Computed values

Within r²SCAN, an O vacancy plus N close to the interface between orthorhombic-phase HfO<sub>2</sub>(100) and amorphous SiO<sub>2</sub> (orthorhombic HfO<sub>2</sub> side, distance to interface 1 = 0.7 Å) (remark: one site in one model; a metastable level in HSE06; the defect moves or rebonds away from this site; includes a wider rearrangement of the stack; a nearby site is lower; a lower state of another sort isn't counted; the same calculation in HSE06 missed its lab check) is found to have an ε(+4/+3) above the valence band of orthorhombic-phase HfO<sub>2</sub> of 0.55 eV.